Formula & Symmetry & Case & lab value & Theory & Calculated smallest direct gap [eV] \\
\hline
GeSi$_2$O$_6$ & C2, monoclinic & biaxially strained by +2% in the (001) plane & - & HSEsol & 6.539 \\
Cd2SeTe & P3m1 & - & - & RPBE+D3 & 0.491 \\
NBT (NaBiTi$_2$O$_6$) & Fm-3m, cubic & - & Na0.5Bi0.5TiO3 (alloy, R3c): optical gap 3.03 eV (ceramic, UV-visible) & HSE03 & 2.789 \\
Ti$_3$HfO$_8$ & Immm, orthorhombic & - & - & DFT-LDA & 2.051 \\
ZnCd$_2$S$_3$ & I-4m2, tetragonal & +3% [100] uniaxial strain & - & GGA-PBEsol & 1.172 \\
Na3Y3Se5S & Cm & at 2 GPa & - & optB88-vdW & 2.312 \\
SnGe$_2$Si$_3$N$_8$ & Pm, monoclinic & biaxially strained by +1.2% in the (001) plane & - & PBE0@PBE & 4.689 \\
beta-Ge3N4 & P63/m & started as P63 & - & HSE06@PBE & 3.611 \\